First-principles data

Task: estimate the r²SCAN+rVV10 result for N-covered Ru(10-10) at a coverage of 4.4 N atoms/nm², starting from the clean surface (cell area 0.92 nm²) (remark: r2SCAN+rVV10's magnetism here may be an artefact; this method missed its lab check on level shifts).
Answer: surface work function 5.46 eV and Φ(modified) − Φ(unmodified) 0.59 eV

Task: estimate the RPBE//r²SCAN+rVV10 result for the etch step (*Ge)2(*GeH)GeH + Br(g) → (*Ge)2(*GeH)Ge• + HBr(g) (Br• taking H) on Ge(100)(2×1) with two H atoms per dimer (one on each Ge) (in-plane cell area of 1.28 nm²) (remark: not checked against measurements; the path is probably at a poor site; without the halogen atom's spin-orbit coupling).
Answer: net energy change from isolated reactants to isolated products -0.92 eV and adsorbed product complex energy with respect to the isolated reactants -0.86 eV

Q: What does HSE06//r²SCAN+rVV10 give for the reaction O(surface) + F2(g) → 2 F(surface) + 1/2 O2(g) on bare tetragonal SrTiO3(001), TiO2-ended, after 2.5 O per nm² were each replaced by 2 F (cell area 1.21 nm²) (remark: not checked against measurements)?
A: The mean energy change of the reaction on going from zero to this coverage is -5.58 eV.

Task: estimate the HSE06 on r²SCAN geometries result for an In atom (bonded to 6 O; 3.87 Å from the defect) at an O vacancy with one H 3.8 Å away (charge -1; as H on metal; the missing O was bonded to 3 In and 1 Zn; the metals nearest to the vacant site are Zn at 1.8 Å, In at 1.8 Å, In at 2.2 Å, Zn at 2.9 Å and In at 3.2 Å) in non-crystalline In-Zn oxide of metal composition In:Zn = 2:1 (remark: such values missed their lab check, which had only other elements; a learned potential made the glass; it may ionize in a larger cell; metals trap two of the electrons, and in HSE06 such forms are almost never as stable as charge +1).
Answer: indium-115 quadrupolar coupling C_Q 241 MHz

Task: estimate the r2SCAN result for a Ga atom (bonded to 4 O; 2.55 Å from the defect) at interstitial H (charge +1; as a hydroxyl; nearest metals Ga at 2.3 Å, Ga at 2.5 Å, Ga at 2.6 Å, Ga at 2.7 Å and Ga at 2.9 Å) in amorphous In-Ga oxide (In:Ga = 1:5) (remark: such values missed their lab check; a learned potential made the glass).
Answer: ⁷¹Ga quadrupolar coupling constant C_Q 8.3 MHz and η (EFG) 0.65

Task: estimate the RPBE//rev-vdW-DF2 result for CH3CH2OH on EtCp-precovered Mo(110) (2.3 EtCp/nm²) (A = 1.75 nm²) (remark: the same calculation in rev-vdW-DF2 missed its lab check on clean surfaces).
Answer: adsorption energy E_ads (negative = bound) 0.39 eV

Q: What does r²SCAN-D4/SMD//B3LYP-D4 give for Al-N bond breaking by HF(aq) plus H3O⁺(aq) in AlN modeled as an AlCl2(H2O)-NHAl(OH)2(H2O) cluster (route starting with metal binding of the new group, in 1 M pre-associated etchant with 3 extra explicit solvent waters) (remark: this method missed its lab check; includes the metal's uptake of water; the metal may hold too few waters; forms with a further bridge, which can be much lower, were left out)?
A: The Gibbs free energy of the reactant complex relative to the separated reactants at 25 °C is -63.6 kJ mol⁻¹, the free energy of the Al–F bond-forming transition state TS1 relative to the isolated reactants at 25 °C is -40.1 kJ mol⁻¹, the G_rel of the intermediate after coordination of a new non-water ligand to the metal and before bond cleavage (25 °C, reference: separated reactants) is -81.8 kJ mol⁻¹, the ΔG_TS2 relative to the free reactants (Al-N breaking, T = 25 °C) is -25.3 kJ mol⁻¹ and the Gibbs free energy of the product complex relative to the separated reactants at 25 °C is -138.1 kJ mol⁻¹.

Task: estimate the r²SCAN+rVV10 result for the reaction Si3H8(g) → SiH(SiH3)2* + H* (dissociative adsorption; SiH(SiH3)2 goes to the Sn atom and H to the Ge atom) at neighbouring atoms of two dimers in one row (bare Ge and bare Sn) on 2×1-reconstructed clean Ge(001) (surface supercell of 2.56 nm²).
Answer: d(Si–Sn) at the TS (bond formed) 3.00 angstrom, d(H–Ge) at the TS (bond formed) 1.75 angstrom, d(Si–H) at the TS (bond cleaved) 1.80 angstrom and minimum possible magnitude of the imaginary frequency at the saddle point 144 cm⁻¹

Task: estimate the optB86b-vdW on r²SCAN geometries result for Ca on Nb's site in Nb2N in P-31m (remark: not checked against measurements).
Answer: Ca impurity formation energy, referenced to bulk Ca and bulk Nb 1.44 eV

Task: estimate the G0W0@r²SCAN on r²SCAN+rVV10 geometries result for BeO in the wurtzite structure (σ_ij = 0 for all components) (remark: the same calculation in HSE06 missed its lab check).
Answer: theoretical bandgap 11.31 eV

Q: What does r2SCAN give for InAs (F-43m) with F on 3.12% of the As sites (5.6×10²⁰ cm⁻³) (periodic array of neutral dopants, at the undoped r2SCAN+rVV10 lattice, site symmetry mm2) (remark: not checked against measurements)?
A: The (Δa/a)/N_dopant is -5.52 Å^3 and the theoretical ΔE_g from dopant-induced strain only is 0.051 eV.

Task: estimate the r2SCAN result for Ti-substituted Pca2₁ Hf0.5Zr0.5O2, 12.5% of cation sites (ε = 0% (biaxial), (001) film, Hf14Zr14Ti4O64 SQS supercell, uniform P reversal, oxygen moving across the cation planes via a Pbcm structure) (remark: the same calculation in r2SCAN+rVV10 missed its lab check; real films switch at far lower fields).
Answer: intrinsic E_c from the steepest slope of the path (forward) 14.3 MV/cm and intrinsic switching field from the maximum slope of the energy path, backward 14.3 MV/cm

Q: What does r2SCAN give for Al migration by the interstitial mechanism in HfSiO4 in I41/amd (path: the lowest for long-range travel, charge +1) (remark: a rival form or path lies close; not checked against measurements)?
A: The lowest principal value of the elastic dipole difference, saddle point minus orientation-averaged ground state (positive = expansive) is -14.7 eV, the intermediate principal value of the saddle-point elastic dipole tensor relative to the orientation-averaged ground state (positive = expansive) is -2.0 eV and the maximum eigenvalue of the elastic dipole difference P_saddle − ⟨P_gs⟩, with ⟨ ⟩ the average over orientations (positive = expansive) is 8.6 eV.

Q: What does r²SCAN with HSE06 band edges give for substitutional Rh on the Al site in luzonite-type Ga3AlAs4 (ordered phase of the alloy, optimal growth conditions for incorporation, chemical potentials of -1.3 eV (Rh) and -1.03 eV (Al) relative to their elemental references) (remark: not checked against measurements)?
A: The formation energy at the VBM for charge state +2 is 1.80 eV, the formation energy at the VBM for charge state -1 is 3.39 eV, the formation energy at the VBM for charge state -2 is 5.01 eV and the ΔH_f (E_F = E_VBM + E_g/2) is 2.55 eV.

Task: estimate the PBEsol on HSE06 geometries result for substitutional Cd on the Ga site complexed with a Ga self-interstitial in wurtzite GaN (charge +1, spin 1/2, about Cs symmetry, nucleus: N with 4 Ga at 1.94 to 1.95 Å, 4.88 Å from the atom with the most spin) (remark: this charge is never the stable one; the sign means little, as η is near 1).
Answer: e²Qq/h (¹⁴N) 0.17 MHz

Task: estimate the ωB97M-V//ωB97X-D3(BJ) result for gaseous Y(OiPr)2 (name: diisopropoxoyttrium) (remark: not checked against measurements).
Answer: adiabatic electron affinity 0.82 eV

Q: What does r²SCAN+rVV10 give for free-standing graphene with a divacancy and a single Br atom (TS geometry for crossing the membrane) (remark: bonds of the sheet break open)?
A: The harmonic frequency of the adsorbate's highest mode (frozen substrate) is 269 cm⁻¹, the 2nd largest harmonic wavenumber from the guest-only partial Hessian (sheet frozen) is 231 cm⁻¹ and the harmonic wavenumber of the guest with the sheet held still, 3rd highest mode, negative if imaginary is -116 cm⁻¹.

Q: What does RPBE give for substitutional Al on the B site complexed with substitutional C on the B site in hexagonal BN (at the measured lattice, charge 0, C1 symmetry, atom: the defect's C, with 3 N as neighbours)?
A: The highest local vibrational mode (LVM) frequency with only this atom allowed to move is 1181 cm⁻¹.

Task: estimate the r2SCAN result for an O atom (bonded to 4 Zn at 1.93 to 2.11 Å) in amorphous In-Ga-Zn oxide (In:Ga:Zn = 1:3:6) (defect-free, quenched sample 7) (remark: such values missed their lab check; a learned potential made the glass).
Answer: ¹⁷O C_Q 1.49 MHz and η (EFG) 0.35

Task: estimate the LAK on r²SCAN geometries result for InGaZnO4 (R3m) with Ta on 11.1% of the Zn sites (1.4×10²¹ cm⁻³) (crystal with Ga and Zn in separate layers, periodic array of neutral dopants, at the undoped r2SCAN lattice, site symmetry m, no spin-orbit coupling) (remark: not checked against measurements; another form is close in energy, and other methods may prefer it).
Answer: mag. moment/dopant 1.07 μB, μ(Ta) 0.72 μB and magnetic moment on the nearest neighbors of Ta 0.02 μB

Task: estimate the r²SCAN+rVV10 with PBEsol's Born charges and ε∞ result for perovskite BaZrO3 with 1 Sc for Zr and 1 Ta for Zr in 8 formula units (lowest arrangement found, stress-free, space group P4/mmm, pseudocubic axes a ≤ b ≤ c, single domain at 0 K and fixed strain) (remark: not checked against measurements; its symmetry isn't settled).
Answer: ΔD/(ε_0 ΔE) along b between E = ±1 MV/cm 53.0, induced dielectric polarization P_ind (E ∥ b, 1 MV/cm) 4.61 μC/cm² and ESD at 1 MV/cm along b 2.27 J/cm³

Task: estimate the r²SCAN+rVV10 result for the added Al atom (originally bonded to 5 F) carrying 3 OiPr (the surface has 3 F fewer) on α-AlF3(01-12) plus one AlF3 unit (cell area 1.92 nm²).
Answer: Bader atomic charge of Al 2.61 e, Q_Bader(ligands, total) -2.45 e, displacement of the Al atom toward the vacuum -0.05 angstrom, shortest bond length between the Al atom and the surface 1.92 angstrom and number of bonds still linking the Al atom to the surface 1

Q: What does r²SCAN on HSE06 geometries give for a substitutional Sn atom complexed with interstitial Cr in diamond cubic Si (charge +1, spin 5/2, about C2v symmetry, nucleus: Si with 4 Si at 2.35 to 2.42 Å and 1 Cr at 2.74 Å, 2.74 Å from the atom with the most spin)?
A: The net spin within the atom's Voronoi cell is 0.059 electrons.

Task: estimate the r2SCAN result for chromium impurity atoms dissolved in N1 V1 in No. 187 (element-rich limits at μ_i = μ_i(pure element) or where a vacancy formation energy reaches zero, other compounds neglected) (remark: not checked against measurements).
Answer: Q_int (equilibrium, V-rich, from the most stable site) 8.73 eV and Q_int (equilibrium, N-rich, from the most stable site) 11.44 eV